Calculated properties

Task: estimate the DFT-PBE result for the Ge_Si defect in α-Ti3C2Si (1/8 substitution).
Answer: substitution energy -0.09 eV

Task: estimate the PET-OMat-S (machine-learned potential) result for a neutral Si vacancy (next to 2 Si and 2 Sn) in SnSi3 (P-4m2) (32-atom cell, Si-rich).
Answer: formation energy 1.97 eV